ordered Ga0.4Al0.6P0.6Sb0.4 (space group R3m) by DFT (r2SCAN) → ΔEf -0.42 eV atom⁻¹